Q: What does HLE17 give for a neutral Se vacancy in SrLaAgSeTe2 (Cmcm) (36-atom cell)?
A: The calculated largest energy gap near the Fermi level is 0.481 eV and the calculated energy separation between the highest filled and lowest empty states is 0.481 eV.

Q: What does DFT (LDA) give for a neutral vacant Al site in NaAlSe2 (#12) (32-atom supercell, referenced to the pure elements) (remark: doubtful: it includes the strain energy of another functional's geometry)?
A: The formation energy E_f is 4.7 eV.

Task: estimate the DFT-PBEsol result for the (100) surface of Bi2O2Se (C2/c) (8.3 Å film).
Answer: ionization energy 4.5 eV
As measured, Bi2O2Se (I4/mmm) has an ionisation energy of 5.1 eV (n-type, valence band level).

Task: estimate the DFT-PBEsol result for a (11-20) slab of MoSiC2 (#160) (film thickness 6.2 Å).
Answer: average DOS within approximately ±0.2 eV of the Fermi level 0.375 states/eV per atom

Task: estimate the HSEsol result for Tl3SeF (P21/m).
Answer: calculated min. direct gap 1.406 eV

Q: What does DFT-PBEsol give for a (001) slab of Mg4In3Ga2 (#12) (film thickness 8.9 Å)?
A: The γ_surf is 0.7 J/m^2.

Q: What does DFT-HSE06 give for a (11-20) slab of Sc2N (#166) (film thickness 8.0 Å) (remark: doubtful: it includes the strain energy of another functional's geometry)?
A: The γ_surf is 1.7 J/m^2.

Q: What does r²SCAN+D3(BJ) give for TaMoReSe6 (#8)?
A: The hole effective mass mh* harmonically averaged over directions is 1.155 m_e.

Q: What does WC give for LiCu3MnSe4 (P-43m)?
A: The average DOS within approximately ±0.4 eV of the Fermi level is 0.481 states/eV per atom, the spin polarisation in the vicinity of the Fermi level is 72.16 % and the largest on-site spin moment is 3.235 μB.

Q: What does HSE12s give for Co4Ru3Ni (#115)?
A: The calculated VBM–CBM gap is 0.0 eV.

Q: What does DFT-PBEsol give for Cd substituting for Mg in MgRhGa (P31m) (1 in 9)?
A: The ΔE_sub is 0.6 eV.

Q: What does AM05 give for Co4Cu (#187)?
A: The average DOS within approximately ±0.4 eV of the Fermi level is 0.960 states/eV per atom, the spin polarisation in the vicinity of the Fermi level is -50.29 % and the largest on-site spin moment is 1.545 μB.